Calculated properties

r²SCAN0 run on Al₁₆Hf₇PO₃₉N [P1, triclinic] finished: atomic volume = 10.9 A^3/atom